Crystal, Symmetry, Case, Theory, Result
AuC2Hf4N, R-3m, -, DFT-PBEsol, formation energy per atom -1.1 eV/atom
LiPdAl2, Fm-3m, (331) surface, DFT-r2SCAN, surface energy 1.2 J/m2